formula; theory; remark; bond dissociation energy at 0 K [eV]
reaction AlHBr(g) → AlH(g) + Br(g); B2GP-PLYP-D3(BJ)//ωB97X-D3(BJ); not checked against measurements; 3.00